First-principles data

Crystal	Space group	Case	Functional	Remark	Result
W3MoCu2Al10	P4/mmm	Ge substituting for Al (next to 6 Al, 2 Cu, 1 Mo and 3 W), 1 in 20	r2SCAN+SOC	-	density of states within about 0.4 eV of the Fermi level 0.195 states/eV per atom
intermetallic RuIrCu2Al8	P422	-	LDA	-	density of states within about 0.4 eV of the Fermi level 0.440 states/eV per atom
Mg3Pt3In2	P63/mcm	-	r2SCAN-L	-	density of states within about 0.4 eV of the Fermi level 0.357 states/eV per atom
Cs2TaCl6 (cesium tantalum chloride)	P-3m1	-	MS1	-	density of states within about 0.4 eV of the Fermi level 0.843 states/eV per atom
intermetallic Au2Ag2SnBi	I4mm	Au(Bi)^0, periodic cell with 30 atoms	LDA	-	density of states within about 0.4 eV of the Fermi level 0.359 states/eV per atom
intermetallic YRhBi2	C2/m	Au(Rh), substitution level 1/8	HSE06	doubtful: the cells may differ in a second way, such as a distortion that only some of them made, so their differences needn't come from the stated change	density of states within about 0.4 eV of the Fermi level 0.399 states/eV per atom
intermetallic LaYPd2	P4/mmm	Pt(Pd), substitution level 1/16	r2SCAN+rVV10	-	density of states within about 0.4 eV of the Fermi level 0.728 states/eV per atom
ordered Hf0.75Ti0.25Se1.5Te0.5	P2/m	-	rVV10	-	density of states within about 0.4 eV of the Fermi level 0.326 states/eV per atom
C15 Rh2La	-	Ni(Rh), substitution level 1/16	r2SCAN+rVV10	doubtful: the average over energy may be far from the value at the Fermi level itself, and can even change the other way	density of states within about 0.4 eV of the Fermi level 0.566 states/eV per atom
Ba2TiRuO6 (barium titanium ruthenium oxide)	I4/mmm	V(Ba)^0, periodic cell with 30 atoms	PBEsol	-	density of states within about 0.4 eV of the Fermi level 0.393 states/eV per atom; spin polarisation near the Fermi level 2.01 %; net spin moment of the cell 5.225 μB; largest spin moment on one atom 1.266 μB
intermetallic Ti8MnCu3	P4/mmm	Ni(Cu) (site 1 of 2), substitution level 1/12	r2SCAN	-	density of states within about 0.4 eV of the Fermi level 0.946 states/eV per atom
Ca2HfPt7P3 (calcium hafnium platinum phosphide)	I-4m2	V(Pt)^0 (site 1 of 4), periodic cell with 26 atoms	PBEsol	-	density of states within about 0.4 eV of the Fermi level 0.329 states/eV per atom
TaNbW2C3	R3m	B substituting for C (site 3 of 3), 1 in 12	SOGGA	-	density of states within about 0.4 eV of the Fermi level 0.426 states/eV per atom
intermetallic VNi2Al	P4/mmm	Pd(Ni), substitution level 1/16	r2SCAN	-	density of states within about 0.4 eV of the Fermi level 0.856 states/eV per atom
SnPtTa4S12 (tin platinum tantalum sulfide)	P-1	-	HSE06+D3(BJ)	-	density of states within about 0.4 eV of the Fermi level 0.159 states/eV per atom
ordered BaGa1.5Al0.5	Fmmm	V(Ba)^0 (next to 2 Al and 10 Ga), periodic cell with 24 atoms	r2SCAN+SOC	-	density of states within about 0.4 eV of the Fermi level 0.613 states/eV per atom